{"formula": "vacancy-ordered double perovskite cesium hexachlorostannate", "case": "-2% biaxial strain in the (001) plane", "xc": "CHGNet 0.3.0 (machine-learned potential)", "strain energy E_s [meV per atom]": 0.906, "average in-plane normal stress (+ tensile, − compressive) [GPa]": -0.224}
{"formula": "trigonal Ge₂SbAuTe₅", "sg": "P3m1, #156", "case": "-2% biaxial strain in the (0001) plane", "xc": "PET-OMat-S (machine-learned potential)", "strain energy E_s [meV per atom]": 3.697, "average in-plane normal stress (+ tensile, − compressive) [GPa]": -1.105}
{"formula": "orthorhombic Ca₂SeSO₆", "sg": "Pmn2₁, #31", "case": "+3.6% biaxial strain in the (001) plane", "xc": "DFT (PBE)", "strain energy E_s [meV per atom]": 6.600, "average in-plane normal stress (+ tensile, − compressive) [GPa]": 2.059}
{"formula": "tetragonal In₅CuSe₈", "sg": "P4̄2m, #111", "case": "+1% biaxial strain in the (001) plane", "xc": "PET-OMAD-S (machine-learned potential)", "strain energy E_s [meV per atom]": 0.704, "average in-plane normal stress (+ tensile, − compressive) [GPa]": 0.409}
{"formula": "indium arsenide", "case": "-1% uniaxial strain along [001]", "xc": "DFT (r2SCAN)", "strain energy E_s [meV per atom]": 0.435, "tension-positive uniaxial stress [GPa]": -0.490}
{"formula": "zinc-blende ZnSe", "sg": "F-43m", "case": "+3% biaxial strain in the (111) plane", "xc": "Stillinger-Weber (force field)", "strain energy E_s [meV per atom]": 15.26, "average in-plane normal stress (+ tensile, − compressive) [GPa]": 3.677}
{"formula": "orthorhombic ordered Ta₀.₅Nb₀.₅MoAl₆", "sg": "Pmmm, #47", "case": "+1.5% biaxial strain in the (001) plane", "xc": "PET-OMat-S (machine-learned potential)", "strain energy E_s [meV per atom]": 5.686, "average in-plane normal stress (+ tensile, − compressive) [GPa]": 3.826}
{"formula": "monoclinic Al₆N₅P", "sg": "Cm, #8", "case": "-3% biaxial strain in the (001) plane", "xc": "DFT (PBE)", "strain energy E_s [meV per atom]": 21.74, "average in-plane normal stress (+ tensile, − compressive) [GPa]": -9.931}
{"formula": "TiSn3S8", "sg": "R-3m", "case": "+2% uniaxial strain along [1-100]", "xc": "DFT (r2SCAN)", "strain energy E_s [meV per atom]": 1.825, "tension-positive uniaxial stress [GPa]": 1.356}
{"formula": "monoclinic ordered Pb₃Hg₀.₅Zn₀.₅Se₄", "sg": "P2/m, #10", "case": "+2.4% biaxial strain in the (001) plane", "xc": "MACE-MPA-0 (machine-learned potential)", "strain energy E_s [meV per atom]": 4.171, "average in-plane normal stress (+ tensile, − compressive) [GPa]": 0.910}
{"formula": "PtSeTe", "sg": "P3m1", "case": "-1.2% uniaxial strain along [11-20]", "xc": "MACE-MPA-0 (machine-learned potential)", "remark": "doubtful: it relaxed to a cell whose proportions differ from the given one's by over 8%", "strain energy E_s [meV per atom]": 0.941, "tension-positive uniaxial stress [GPa]": -1.039}
{"formula": "cubic SnTiSr₂O₆", "sg": "Fm3̄m, #225", "case": "+1% biaxial strain in the (110) plane", "xc": "DFT (PBE)", "strain energy E_s [meV per atom]": 2.252, "average in-plane normal stress (+ tensile, − compressive) [GPa]": 2.969}
{"formula": "tetragonal CdKSb", "sg": "P4/nmm, #129", "case": "+2% biaxial strain in the (001) plane", "xc": "WC", "remark": "doubtful", "strain energy E_s [meV per atom]": 4.209}
{"formula": "Na2Bi2S3Se", "sg": "Imm2", "case": "+1.6% uniaxial strain along [001]", "xc": "DFT (PBE)", "strain energy E_s [meV per atom]": 0.756, "tension-positive uniaxial stress [GPa]": 0.648}
{"formula": "tetragonal ordered Hf₀.₅Zr₀.₅O₂", "sg": "P4̄m2, #115", "case": "+2.4% biaxial strain in the (001) plane", "xc": "PET-OMat-S (machine-learned potential)", "strain energy E_s [meV per atom]": 21.59, "average in-plane normal stress (+ tensile, − compressive) [GPa]": 12.10}
{"formula": "Sb2SeTe2", "case": "sheet, +1.5% uniaxial strain along a shortest lattice vector", "xc": "SevenNet-0 (machine-learned potential)", "strain energy E_s [meV per atom]": 0.621, "uniaxial membrane stress (negative in compression) [N/m]": 0.430}
{"formula": "tetragonal VTiO₄", "sg": "P4̄2₁m, #113", "case": "-3% uniaxial strain along [001], other dimensions held", "xc": "DFT (PBEsol)", "remark": "doubtful", "strain energy E_s [meV per atom]": 13.67}
{"formula": "cubic cesium silver antimony bromide", "case": "-1% biaxial strain in the (001) plane", "xc": "DFT (PBEsol)", "strain energy E_s [meV per atom]": 1.239, "average in-plane normal stress (+ tensile, − compressive) [GPa]": -0.567}
{"formula": "CdSnO3", "sg": "R32", "case": "+1.6% biaxial strain in the (11-20) plane", "xc": "DFT (PBEsol)", "strain energy E_s [meV per atom]": 3.687, "average in-plane normal stress (+ tensile, − compressive) [GPa]": 2.918}
{"formula": "orthorhombic ordered NiGe₀.₅Si₀.₅", "sg": "Pmm2, #25", "case": "+2% biaxial strain in the (001) plane, other dimensions held", "xc": "DFT (PBEsol)", "remark": "doubtful", "strain energy E_s [meV per atom]": 10.45}
{"formula": "orthorhombic ordered Zr₀.₇₅Hf₀.₂₅O₂", "sg": "Amm2, #38", "case": "-0.75% biaxial strain in the (001) plane", "xc": "DFT (PBEsol)", "strain energy E_s [meV per atom]": 2.327, "average in-plane normal stress (+ tensile, − compressive) [GPa]": -4.298}
{"formula": "trigonal ordered ZnS₀.₅Se₀.₅", "sg": "P3m1, #156", "case": "+1.6% biaxial strain in the (0001) plane, other dimensions held", "xc": "Stillinger-Weber (force field)", "strain energy E_s [meV per atom]": 6.118, "average in-plane normal stress (+ tensile, − compressive) [GPa]": 2.774}
{"formula": "tetragonal Mo₄Cr₂NbHf", "sg": "P4/mmm, #123", "case": "-1% uniaxial strain along [001]", "xc": "DFT (r2SCAN)", "strain energy E_s [meV per atom]": 1.463, "tension-positive uniaxial stress [GPa]": -3.053}
{"formula": "rhombohedral copper indium telluride", "sg": "R3m, #160", "case": "+1.6% biaxial strain in the (0001) plane, other dimensions held", "xc": "PET-OMAD-S (machine-learned potential)", "strain energy E_s [meV per atom]": 5.073, "average in-plane normal stress (+ tensile, − compressive) [GPa]": 1.648}
{"formula": "Ag3PS4", "sg": "Pmn21", "case": "+1.2% biaxial strain in the (001) plane", "xc": "SevenNet-0 (machine-learned potential)", "strain energy E_s [meV per atom]": 1.885, "average in-plane normal stress (+ tensile, − compressive) [GPa]": 0.642}
{"formula": "Ga3AsSb2", "sg": "Imm2", "case": "-2.4% uniaxial strain along [100], other dimensions held", "xc": "PET-OMAD-S (machine-learned potential)", "strain energy E_s [meV per atom]": 4.830, "tension-positive uniaxial stress [GPa]": -2.501}
{"formula": "silver", "case": "-1% uniaxial strain along [001]", "xc": "EAM (force field)", "strain energy E_s [meV per atom]": 0.279, "tension-positive uniaxial stress [GPa]": -0.514}
{"formula": "HfSiC2", "sg": "R3m", "case": "+3% biaxial strain in the (0001) plane", "xc": "SevenNet-l3i5+D3(BJ) (machine-learned potential)", "strain energy E_s [meV per atom]": 22.80, "average in-plane normal stress (+ tensile, − compressive) [GPa]": 8.715}
{"formula": "hexagonal TlMo₃Te₃", "sg": "P6₃/m, #176", "case": "-1.5% biaxial strain in the (10-10) plane", "xc": "DFT (PBEsol)", "strain energy E_s [meV per atom]": 4.929, "average in-plane normal stress (+ tensile, − compressive) [GPa]": -2.077}
{"formula": "rhombohedral AlCu₂Ni", "sg": "R3̄m, #166", "case": "+0.75% uniaxial strain along [0001]", "xc": "EAM (force field)", "strain energy E_s [meV per atom]": 0.313, "tension-positive uniaxial stress [GPa]": 1.040}
{"formula": "4H-silicon carbide", "case": "+3.6% biaxial strain in the (0001) plane, other dimensions held", "xc": "DFT (PBE)", "strain energy E_s [meV per atom]": 45.32, "average in-plane normal stress (+ tensile, − compressive) [GPa]": 18.01}
{"formula": "orthorhombic ordered TiSe₀.₅S₀.₅", "sg": "Pmm2, #25", "case": "+2.4% biaxial strain in the (010) plane", "xc": "DFT (PBE)", "strain energy E_s [meV per atom]": 15.02, "average in-plane normal stress (+ tensile, − compressive) [GPa]": 6.080}